In the lab, La2O3 (C-form, Ia-3) shows an optical gap of 5.6 eV (film, onset of strong absorption, UV absorption edge). Calculations on the La2O3 (0001) surface (space group R-3c) (5.1-Å-thick slab) with HISS+SOC yield a calculated smallest valence-to-conduction band gap at the same k-point of 3.705 eV.
With HSE06, we obtain for Ni5Ga2Si (space group I4/mmm) a calculated band gap of 0.00 eV.
Calculations on a neutral silver vacancy (VAg) in BaLaAgS3 (space group C2/m) (36 atoms per supercell) with PBEsol yield a calculated largest spacing between adjacent energy levels near the Fermi level of 1.038 eV and a calculated ε(lowest unoccupied) − ε(highest occupied) of 0.000 eV.
Calculations on the BaPtTe (11-20) surface (space group P63/mmc) (6.9-Å-thick slab) with PBEsol yield a specific surface energy of 0.66 J/m2.